Calculations on a surface O atom (bonded to Si, and to Si of the adsorbate; 0.9 Å below the adsorbate-free surface's top heavy atom) beside reacted SiH3(NMe2) (split into C2H8NSi (on O) and H (on Si)) on dried amorphous SiO2 surface with strained, exposed Si and a free OH density of 1.4 nm⁻² (areal coverage of 0.69 per square nanometer) with r2SCAN+rVV10 (remark: one small patch, and a learned potential made the glass; the surface is metastable, as it has a lower form; other products may be lower) yield a bond length O-Si of 1.60 Å and a bond length O-Si (to the adsorbate) of 1.62 Å.